Simulation summary

Task: estimate the transition-state theory on HSE06-D3(BJ)//r2SCAN+rVV10 result for the reaction B-N-H* + SiH2Cl2 → B-N-SiH2Cl* + HCl (next cycle's ligand exchange; following N-H* + BCl3 → N-BCl2* + HCl and then N-BCl2* + NH3 → N-BCl(NH2)* + HCl and then N-BCl(NH2)* + NH3 → N-B(NH2)2* + HCl; the grafted B is bonded to one NH of the surface) on (0001) surface of β-Si3N4 covered with NH2 (6.0 nm⁻²) and NH (6.0 nm⁻²) (computational cell spanning 1.50 nm^2) (remark: r2SCAN+rVV10 missed its lab check on barriers; the products lie above the transition state).
Answer: log10 of the rate of crossing the barrier in s⁻¹ (from the gas at 1 Torr, per free site, 100 °C) 2.8, log10 of the rate of crossing the barrier in s⁻¹ (from the gas at 1 Torr, per free site, 200 °C) 2.4, log10 of the rate of crossing the barrier in s⁻¹ (from the gas at 1 Torr, per free site, 300 °C) 2.1, log10 of the rate of crossing the barrier in s⁻¹ (from the gas at 1 Torr, per free site, 400 °C) 2.0, log10 of the rate constant of crossing the barrier in s⁻¹ (from the adsorbed state, 100 °C) 5.9 and log10 of the rate constant of crossing the barrier in s⁻¹ (from the adsorbed state, 200 °C) 7.3

Q: What does transition-state theory on HSE06-D3(BJ)//r2SCAN+rVV10 with a ωB97M-V cluster correction give for the etch step (*Ge)(*GeH)GeF2 + HCl(g) → (*GeH)GeClF2 + *GeH (HCl breaking the Ge-Ge back bond; once the site has reacted with 1 HF) on Ge(110), with one H on each top Ge atom (1.36 nm² cell) (remark: r2SCAN+rVV10 missed its lab check on barriers)?
A: The log10 of the rate of crossing the barrier in s⁻¹ (from the gas at 1 Torr, per free site, 25 °C) is -28.9, the log10 of the rate of crossing the barrier in s⁻¹ (from the gas at 1 Torr, per free site, 250 °C) is -15.2, the log10 of the rate of crossing the barrier in s⁻¹ (from the gas at 1 Torr, per free site, 600 °C) is -7.8, the log10 of the rate constant of crossing the barrier in s⁻¹ (from the adsorbed state, 25 °C) is -22.3 and the log10 of the rate constant of crossing the barrier in s⁻¹ (from the adsorbed state, 250 °C) is -7.5.

Q: What does transition-state theory on r2SCAN+rVV10 give for the reaction SiCl4 → SiCl3* + Cl* (dissociative adsorption) on clean aluminum (111) surface (1.10 nm² simulation cell) (remark: this method missed its lab check on barriers)?
A: The log10 of the rate of crossing the barrier in s⁻¹ (from the gas at 1 Torr, per free site, 100 °C) is -6.2, the log10 of the rate of crossing the barrier in s⁻¹ (from the gas at 1 Torr, per free site, 200 °C) is -4.4, the log10 of the rate of crossing the barrier in s⁻¹ (from the gas at 1 Torr, per free site, 300 °C) is -3.2, the log10 of the rate of crossing the barrier in s⁻¹ (from the gas at 1 Torr, per free site, 400 °C) is -2.4, the log10 of the rate constant of crossing the barrier in s⁻¹ (from the adsorbed state, 100 °C) is 0.6 and the log10 of the rate constant of crossing the barrier in s⁻¹ (from the adsorbed state, 200 °C) is 3.2.

Q: What does transition-state theory on ωB97M-V//r2SCAN+rVV10 give for the reaction PH3(g) + CH3* → PH2* + CH4(g) (exchange with a surface group; the molecule's H atom bonds to the surface group's C atom, and the rest of the molecule stays on the surface) at a surface Ga atom on otherwise clean 2×2-reconstructed GaAs(111)A (H* on an As next to the site, 1.66 nm² cell) (remark: not checked against measurements)?
A: The log10 of the rate of crossing the barrier in s⁻¹ (from the gas at 1 Torr, per free site, 400 °C) is -3.9, the log10 of the rate of crossing the barrier in s⁻¹ (from the gas at 1 Torr, per free site, 550 °C) is -2.8, the log10 of the rate of crossing the barrier in s⁻¹ (from the gas at 1 Torr, per free site, 700 °C) is -2.0, the log10 of the rate constant of crossing the barrier in s⁻¹ (from the adsorbed state, 400 °C) is 2.0, the log10 of the rate constant of crossing the barrier in s⁻¹ (from the adsorbed state, 550 °C) is 3.8 and the log10 of the rate constant of crossing the barrier in s⁻¹ (from the adsorbed state, 700 °C) is 5.0.

Task: estimate the transition-state theory on RPBE//r2SCAN+rVV10 result for the reaction Fe(CO)5 → Fe(CO)4* + CO (neutral ligand's displacement) on hydroxylated α-Al2O3 substrate, (0001) face, bridging OH site density 15.3 nm⁻² (1.37 nm² simulation cell) (remark: not checked against measurements).
Answer: log10 of the rate of crossing the barrier in s⁻¹ (from the gas at 1 Torr, per free site, 100 °C) -29.4, log10 of the rate of crossing the barrier in s⁻¹ (from the gas at 1 Torr, per free site, 200 °C) -22.8, log10 of the rate of crossing the barrier in s⁻¹ (from the gas at 1 Torr, per free site, 300 °C) -18.5 and log10 of the rate of crossing the barrier in s⁻¹ (from the gas at 1 Torr, per free site, 400 °C) -15.4

Task: estimate the transition-state theory on HSE06-D3(BJ)//r2SCAN+rVV10 result for the reaction O-ZnMe* + H → O-Zn* + CH4 (ligand's removal by a hydrogen atom; following O-H* + ZnMe2 → O-ZnMe* + CH4; the grafted Zn is bonded to one O of the surface) on hydroxylated (101) surface of α-cristobalite SiO2, 4.9 OH nm⁻², all single silanols (1.63 nm² simulation cell) (remark: not checked against measurements).
Answer: log10 of the rate of crossing the barrier in s⁻¹ (from the gas at 1 Torr, per free site, 100 °C) -2.4, log10 of the rate of crossing the barrier in s⁻¹ (from the gas at 1 Torr, per free site, 200 °C) -0.9, log10 of the rate of crossing the barrier in s⁻¹ (from the gas at 1 Torr, per free site, 300 °C) 0.2 and log10 of the rate of crossing the barrier in s⁻¹ (from the gas at 1 Torr, per free site, 400 °C) 0.9

Q: What does transition-state theory on RPBE//r2SCAN+rVV10 give for the etch step F2(g) → F (on a further Si) + F (on the site's neighbour Ge and a further Ge), with the surface's Ge-Ge parted (the first reaction of F2 near the Si-Ge back bond of (*Ge)2(*GeF)SiF) on (100)-oriented Si0.5Ge0.5 with a 2×1 surface whose dimer atoms each carry one F (at a site with one Si that starts bonded to F at 1.59, Ge at 2.38, Ge at 2.39 and Ge at 2.46 Å, 1.22 nm² cell) (remark: r2SCAN+rVV10 missed its lab check on barriers; another bond may react more easily; one random arrangement of the alloy)?
A: The log10 of the rate of crossing the barrier in s⁻¹ (from the gas at 1 Torr, per free site, 25 °C) is -3.2, the log10 of the rate of crossing the barrier in s⁻¹ (from the gas at 1 Torr, per free site, 250 °C) is -0.6 and the log10 of the rate of crossing the barrier in s⁻¹ (from the gas at 1 Torr, per free site, 600 °C) is 1.0.

Q: What does transition-state theory on HSE06-D3(BJ)//r2SCAN+rVV10 give for the reaction H2O(g) → OH* + H* (dissociative adsorption; OH goes to the In atom and H to the N atom) at two bonded surface atoms (bare In and bare N) on InN(11-20) surface without adsorbates (1.40 nm² simulation cell) (remark: r2SCAN+rVV10 missed its lab check on barriers; a higher saddle may lie on the way)?
A: The log10 of the rate of crossing the barrier in s⁻¹ (from the gas at 1 Torr, per free site, 700 °C) is 4.9, the log10 of the rate constant of crossing the barrier in s⁻¹ (from the adsorbed state, 400 °C) is 7.1, the log10 of the rate constant of crossing the barrier in s⁻¹ (from the adsorbed state, 550 °C) is 8.3 and the log10 of the rate constant of crossing the barrier in s⁻¹ (from the adsorbed state, 700 °C) is 9.1.

Q: What does transition-state theory on HSE06-D3(BJ)//r2SCAN+rVV10 give for the reaction GeH4(g) + NH2* → NH(GeH3)* + H2(g) (exchange with a surface group; the two bonds swap partners) at a surface Al atom on AlN(0001) surface with spectator H adatoms away from the reaction site (θ_H = 0.75 ML, neighbouring Al site occupied by H, cell area 1.00 nm²) (remark: not checked against measurements; a higher saddle may lie on the way; a lower path may exist; the surface rearranged as it relaxed)?
A: The log10 of the rate of crossing the barrier in s⁻¹ (from the gas at 1 Torr, per free site, 1100 °C) is -5.7, the log10 of the rate of crossing the barrier in s⁻¹ (from the gas at 1 Torr, per free site, 1350 °C) is -4.2, the log10 of the rate of crossing the barrier in s⁻¹ (from the gas at 1 Torr, per free site, 1600 °C) is -3.1, the log10 of the rate constant of crossing the barrier in s⁻¹ (from the adsorbed state, 1100 °C) is -0.2, the log10 of the rate constant of crossing the barrier in s⁻¹ (from the adsorbed state, 1350 °C) is 1.7 and the log10 of the rate constant of crossing the barrier in s⁻¹ (from the adsorbed state, 1600 °C) is 3.1.

Task: estimate the transition-state theory on HSE06-D3(BJ)//r2SCAN+rVV10 result for the etch step CF3I(g) → CF3 (on 1 Si) + I (on 1 Si) (CF3I breaking its C-I bond) on clean 2×2 adatom–rest-atom reconstructed Si(111) (in-plane supercell area: 1.54 nm2) (remark: not checked against measurements).
Answer: log10 of the rate of crossing the barrier in s⁻¹ (from the gas at 1 Torr, per free site, 25 °C) 4.2, log10 of the rate of crossing the barrier in s⁻¹ (from the gas at 1 Torr, per free site, 250 °C) 3.1, log10 of the rate of crossing the barrier in s⁻¹ (from the gas at 1 Torr, per free site, 600 °C) 2.8, log10 of the rate constant of crossing the barrier in s⁻¹ (from the adsorbed state, 25 °C) 6.4, log10 of the rate constant of crossing the barrier in s⁻¹ (from the adsorbed state, 250 °C) 9.1 and log10 of the rate constant of crossing the barrier in s⁻¹ (from the adsorbed state, 600 °C) 10.6

Q: What does transition-state theory on HSE06-D3(BJ)//r2SCAN+rVV10 give for the etch step CH2F2(g) → CH2F (on 1 P) + F (on 1 In) (CH2F2 breaking its C-F bond) on bare (110) facet of InP (in-plane supercell area: 1.47 nm2) (remark: not checked against measurements)?
A: The log10 of the rate of crossing the barrier in s⁻¹ (from the gas at 1 Torr, per free site, 25 °C) is -10.7, the log10 of the rate of crossing the barrier in s⁻¹ (from the gas at 1 Torr, per free site, 250 °C) is -5.4, the log10 of the rate of crossing the barrier in s⁻¹ (from the gas at 1 Torr, per free site, 600 °C) is -2.3, the log10 of the rate constant of crossing the barrier in s⁻¹ (from the adsorbed state, 25 °C) is -5.8, the log10 of the rate constant of crossing the barrier in s⁻¹ (from the adsorbed state, 250 °C) is 1.7 and the log10 of the rate constant of crossing the barrier in s⁻¹ (from the adsorbed state, 600 °C) is 5.8.

Task: estimate the transition-state theory on rev-vdW-DF2//r2SCAN+rVV10 result for the reaction O-AlMe(OiPr)* + H2O → O-Al(OH)(OiPr)* + CH4 (co-reactant's ligand exchange; following O-H* + AlMe2(OiPr) → O-AlMe(OiPr)* + CH4; the grafted Al is bonded to one O and one OH of the surface) on hydroxylated HfO2 (monoclinic) (-111), 2.3 terminal + 2.3 bridging OH/nm^2 (1.31 nm² simulation cell) (remark: r2SCAN+rVV10 missed its lab check on barriers; a higher saddle may lie on the way; the barrier may be largely the molecule's release from another site).
Answer: log10 of the rate of crossing the barrier in s⁻¹ (from the gas at 1 Torr, per free site, 300 °C) -2.8, log10 of the rate of crossing the barrier in s⁻¹ (from the gas at 1 Torr, per free site, 400 °C) -2.2, log10 of the rate constant of crossing the barrier in s⁻¹ (from the adsorbed state, 100 °C) -9.5, log10 of the rate constant of crossing the barrier in s⁻¹ (from the adsorbed state, 200 °C) -4.9, log10 of the rate constant of crossing the barrier in s⁻¹ (from the adsorbed state, 300 °C) -1.8 and log10 of the rate constant of crossing the barrier in s⁻¹ (from the adsorbed state, 400 °C) 0.3

Task: estimate the transition-state theory on rev-vdW-DF2//r2SCAN+rVV10 result for the ligand transfer F* + Ga(CH3)3 → CH3* + GaF(CH3)2, which hands CH3 to a top La atom (originally bonded to 9 F) on LaF3(0001) facet (in-plane supercell area: 1.33 nm2) (remark: r2SCAN+rVV10 missed its lab check on barriers; a higher saddle may lie on the way; a lower path may exist; the products lie above the transition state).
Answer: log10 of the rate of crossing the barrier in s⁻¹ (from the gas at 1 Torr, per free site, 150 °C) -12.2, log10 of the rate of crossing the barrier in s⁻¹ (from the gas at 1 Torr, per free site, 250 °C) -10.0, log10 of the rate of crossing the barrier in s⁻¹ (from the gas at 1 Torr, per free site, 350 °C) -8.5, log10 of the rate constant of crossing the barrier in s⁻¹ (from the adsorbed state, 150 °C) -7.7, log10 of the rate constant of crossing the barrier in s⁻¹ (from the adsorbed state, 250 °C) -3.9 and log10 of the rate constant of crossing the barrier in s⁻¹ (from the adsorbed state, 350 °C) -1.4

Task: estimate the transition-state theory on r2SCAN+rVV10 result for the reaction NH2* + MeOH → OMe* + NH3 (surface group's replacement) on GaN(10-10) slab whose top Ga atoms each carry one NH2 and whose top N atoms each carry one H (computational cell spanning 0.99 nm^2) (remark: not checked against measurements).
Answer: log10 of the rate of crossing the barrier in s⁻¹ (from the gas at 1 Torr, per free site, 100 °C) -3.9, log10 of the rate of crossing the barrier in s⁻¹ (from the gas at 1 Torr, per free site, 200 °C) -2.9, log10 of the rate of crossing the barrier in s⁻¹ (from the gas at 1 Torr, per free site, 300 °C) -2.2, log10 of the rate of crossing the barrier in s⁻¹ (from the gas at 1 Torr, per free site, 400 °C) -1.7, log10 of the rate constant of crossing the barrier in s⁻¹ (from the adsorbed state, 100 °C) -1.8 and log10 of the rate constant of crossing the barrier in s⁻¹ (from the adsorbed state, 200 °C) 1.0

Q: What does transition-state theory on RPBE//r2SCAN+rVV10 give for the ligand transfer F* + HBr → Br* + HF, which hands Br to a top Ga atom (originally bonded to 5 F) on GaF3(01-12) surface at its five-coordinated site (in-plane supercell area: 2.01 nm2) (remark: r2SCAN+rVV10 missed its lab check on barriers; a higher saddle may lie on the way; a lower path may exist; the saddle covers only a later part of the step)?
A: The log10 of the rate of crossing the barrier in s⁻¹ (from the gas at 1 Torr, per free site, 150 °C) is -2.7, the log10 of the rate of crossing the barrier in s⁻¹ (from the gas at 1 Torr, per free site, 250 °C) is -1.8, the log10 of the rate of crossing the barrier in s⁻¹ (from the gas at 1 Torr, per free site, 350 °C) is -1.1, the log10 of the rate constant of crossing the barrier in s⁻¹ (from the start of the path, 150 °C) is 4.6, the log10 of the rate constant of crossing the barrier in s⁻¹ (from the start of the path, 250 °C) is 6.3 and the log10 of the rate constant of crossing the barrier in s⁻¹ (from the start of the path, 350 °C) is 7.5.

Task: estimate the transition-state theory on HSE06-D3(BJ)//r2SCAN+rVV10 result for the reaction SiF4(g) → SiF3* + F* (dissociative adsorption) at the two atoms of one dimer (bare Si and bare Si) on 3C-SiC(001)-2×1 with H on all other surface sites (1.52 nm² simulation cell) (remark: r2SCAN+rVV10 missed its lab check on barriers).
Answer: log10 of the rate of crossing the barrier in s⁻¹ (from the gas at 1 Torr, per free site, 1100 °C) 3.0, log10 of the rate of crossing the barrier in s⁻¹ (from the gas at 1 Torr, per free site, 1350 °C) 3.0 and log10 of the rate of crossing the barrier in s⁻¹ (from the gas at 1 Torr, per free site, 1600 °C) 3.0

Task: estimate the transition-state theory on HSE06-D3(BJ)//r2SCAN+rVV10 result for the reaction H(g) + F* → HF(g) (abstraction by a radical) at a surface C atom on diamond(001)-2×1 with H on all other surface sites (H* on an C next to the site, 1.01 nm² cell) (remark: r2SCAN+rVV10 missed its lab check on barriers).
Answer: log10 of the rate of crossing the barrier in s⁻¹ (from the gas at 1 Torr, per free site, 700 °C) 0.1, log10 of the rate of crossing the barrier in s⁻¹ (from the gas at 1 Torr, per free site, 900 °C) 1.1 and log10 of the rate of crossing the barrier in s⁻¹ (from the gas at 1 Torr, per free site, 1100 °C) 1.8

Task: estimate the transition-state theory on HSE06-D3(BJ)//r2SCAN+rVV10 result for the ligand transfer F* + SiCl2(CH3)2 → Cl* + SiFCl(CH3)2, which hands Cl to a top Zr atom (originally bonded to 6 F) on a-ZrF4 (in-plane supercell area: 1.39 nm2) (remark: r2SCAN+rVV10 missed its lab check on barriers; one site of one small amorphous model).
Answer: log10 of the rate of crossing the barrier in s⁻¹ (from the gas at 1 Torr, per free site, 150 °C) -2.4, log10 of the rate of crossing the barrier in s⁻¹ (from the gas at 1 Torr, per free site, 250 °C) -1.9, log10 of the rate of crossing the barrier in s⁻¹ (from the gas at 1 Torr, per free site, 350 °C) -1.5, log10 of the rate constant of crossing the barrier in s⁻¹ (from the adsorbed state, 150 °C) 4.0, log10 of the rate constant of crossing the barrier in s⁻¹ (from the adsorbed state, 250 °C) 5.6 and log10 of the rate constant of crossing the barrier in s⁻¹ (from the adsorbed state, 350 °C) 6.7

Q: What does transition-state theory on r2SCAN+rVV10 give for the ligand transfer F* + HBr → Br* + HF, which hands Br to a top In atom (originally bonded to 3 O and 3 F) on fluorine-terminated bixbyite-type In2O3(111) with a F surface density of 3.4 nm⁻² (in-plane supercell area: 1.78 nm2) (remark: this method missed its lab check on barriers; a barrierless path may exist)?
A: The log10 of the rate of crossing the barrier in s⁻¹ (from the gas at 1 Torr, per free site, 150 °C) is 0.4, the log10 of the rate of crossing the barrier in s⁻¹ (from the gas at 1 Torr, per free site, 250 °C) is 0.8 and the log10 of the rate of crossing the barrier in s⁻¹ (from the gas at 1 Torr, per free site, 350 °C) is 1.0.

Q: What does transition-state theory on HSE06-D3(BJ)//r2SCAN+rVV10 give for the etch step *TiF3 + HF(g) → *TiF3-F + H (on 1 OH) (HF splitting its H-F bond; once the site has reacted with 3 HF) on unmodified anatase TiO2(001) (in-plane supercell area: 1.28 nm2) (remark: not checked against measurements; the surface is metastable, as it has a lower form)?
A: The log10 of the rate of crossing the barrier in s⁻¹ (from the gas at 1 Torr, per free site, 600 °C) is 4.0, the log10 of the rate constant of crossing the barrier in s⁻¹ (from the adsorbed state, 25 °C) is 8.3, the log10 of the rate constant of crossing the barrier in s⁻¹ (from the adsorbed state, 250 °C) is 10.1 and the log10 of the rate constant of crossing the barrier in s⁻¹ (from the adsorbed state, 600 °C) is 11.1.

Task: estimate the transition-state theory on HSE06-D3(BJ)//r2SCAN+rVV10 result for the reaction SiHCl3(g) + H* → SiHCl2* + HCl(g) (exchange with a surface group; the molecule's Si atom gives one of its own H atoms to the leaving group, and takes the surface's) at a surface Sn atom next to Ge on H-covered Ge(001)-2×1 (2.56 nm² cell) (remark: not checked against measurements).
Answer: log10 of the rate of crossing the barrier in s⁻¹ (from the gas at 1 Torr, per free site, 300 °C) -9.0, log10 of the rate of crossing the barrier in s⁻¹ (from the gas at 1 Torr, per free site, 400 °C) -7.3, log10 of the rate of crossing the barrier in s⁻¹ (from the gas at 1 Torr, per free site, 500 °C) -6.0, log10 of the rate constant of crossing the barrier in s⁻¹ (from an intermediate, 300 °C) -2.0, log10 of the rate constant of crossing the barrier in s⁻¹ (from an intermediate, 400 °C) 0.1 and log10 of the rate constant of crossing the barrier in s⁻¹ (from an intermediate, 500 °C) 1.8

Q: What does transition-state theory on RPBE//r2SCAN+rVV10 give for the reaction N2H4 → NHNH2* + H* (dissociative adsorption) on clean nickel (111) surface (0.83 nm² simulation cell) (remark: r2SCAN+rVV10 missed its lab check on barriers)?
A: The log10 of the rate of crossing the barrier in s⁻¹ (from the gas at 1 Torr, per free site, 300 °C) is -4.9, the log10 of the rate of crossing the barrier in s⁻¹ (from the gas at 1 Torr, per free site, 400 °C) is -4.0, the log10 of the rate constant of crossing the barrier in s⁻¹ (from the adsorbed state, 100 °C) is 0.0, the log10 of the rate constant of crossing the barrier in s⁻¹ (from the adsorbed state, 200 °C) is 2.8, the log10 of the rate constant of crossing the barrier in s⁻¹ (from the adsorbed state, 300 °C) is 4.5 and the log10 of the rate constant of crossing the barrier in s⁻¹ (from the adsorbed state, 400 °C) is 5.8.

Q: What does transition-state theory on ωB97M-V//r2SCAN+rVV10 give for the ligand transfer F* + SiHCl(CH3)2 → Cl* + SiHF(CH3)2, which hands Cl to a top Ca atom (originally bonded to 7 F) on CaF2(111) facet (in-plane supercell area: 1.52 nm2) (remark: r2SCAN+rVV10 missed its lab check on barriers; a barrierless path may exist; a lower path may exist)?
A: The log10 of the rate of crossing the barrier in s⁻¹ (from the gas at 1 Torr, per free site, 150 °C) is -3.0, the log10 of the rate of crossing the barrier in s⁻¹ (from the gas at 1 Torr, per free site, 250 °C) is -2.4, the log10 of the rate of crossing the barrier in s⁻¹ (from the gas at 1 Torr, per free site, 350 °C) is -1.9, the log10 of the rate constant of crossing the barrier in s⁻¹ (from the adsorbed state, 150 °C) is 4.1, the log10 of the rate constant of crossing the barrier in s⁻¹ (from the adsorbed state, 250 °C) is 5.5 and the log10 of the rate constant of crossing the barrier in s⁻¹ (from the adsorbed state, 350 °C) is 6.5.

Q: What does transition-state theory on RPBE//r2SCAN+rVV10 give for the reaction O-SiH2I* + H2O → O-SiH2(OH)* + HI (co-reactant's ligand exchange; following O-H* + SiH2I2 → O-SiH2I* + HI; the grafted Si is bonded to one O of the surface) on amorphous InGaZnO4 with 6.9 OH per nm² (1.16 nm² cell) (remark: r2SCAN+rVV10 missed its lab check on barriers; a higher saddle may lie on the way; a lower path may exist; one patch of a glass that a learned potential made)?
A: The log10 of the rate of crossing the barrier in s⁻¹ (from the gas at 1 Torr, per free site, 200 °C) is -4.0, the log10 of the rate of crossing the barrier in s⁻¹ (from the gas at 1 Torr, per free site, 300 °C) is -3.1 and the log10 of the rate of crossing the barrier in s⁻¹ (from the gas at 1 Torr, per free site, 400 °C) is -2.5.

Q: What does transition-state theory on rev-vdW-DF2//r2SCAN+rVV10 give for the ligand transfer F* + SiHCl(CH3)2 → Cl* + SiHF(CH3)2, which hands Cl to a top Sn atom (originally bonded to 5 O and 1 F) on fluorinated rutile SnO2(110) surface with F coverage of 9.3 nm⁻² (in-plane supercell area: 1.29 nm2) (remark: r2SCAN+rVV10 missed its lab check on barriers; a lower path may exist; sensitive to the slab's thickness)?
A: The log10 of the rate of crossing the barrier in s⁻¹ (from the gas at 1 Torr, per free site, 150 °C) is -7.8, the log10 of the rate of crossing the barrier in s⁻¹ (from the gas at 1 Torr, per free site, 250 °C) is -6.2, the log10 of the rate of crossing the barrier in s⁻¹ (from the gas at 1 Torr, per free site, 350 °C) is -5.1, the log10 of the rate constant of crossing the barrier in s⁻¹ (from the adsorbed state, 150 °C) is -1.1, the log10 of the rate constant of crossing the barrier in s⁻¹ (from the adsorbed state, 250 °C) is 1.3 and the log10 of the rate constant of crossing the barrier in s⁻¹ (from the adsorbed state, 350 °C) is 2.9.

Q: What does transition-state theory on HSE06-D3(BJ)//r2SCAN+rVV10 give for the reaction PH3(g) + CH3* → PH2* + CH4(g) (exchange with a surface group; the molecule's H atom bonds to the surface group's C atom, and the rest of the molecule stays on the surface) at a surface In atom on otherwise clean InAs(110) (a neighbouring As bears H, 1.57 nm² cell) (remark: not checked against measurements)?
A: The log10 of the rate of crossing the barrier in s⁻¹ (from the gas at 1 Torr, per free site, 400 °C) is 0.2, the log10 of the rate of crossing the barrier in s⁻¹ (from the gas at 1 Torr, per free site, 550 °C) is 0.6, the log10 of the rate of crossing the barrier in s⁻¹ (from the gas at 1 Torr, per free site, 700 °C) is 0.8, the log10 of the rate constant of crossing the barrier in s⁻¹ (from the adsorbed state, 400 °C) is 4.0, the log10 of the rate constant of crossing the barrier in s⁻¹ (from the adsorbed state, 550 °C) is 5.4 and the log10 of the rate constant of crossing the barrier in s⁻¹ (from the adsorbed state, 700 °C) is 6.3.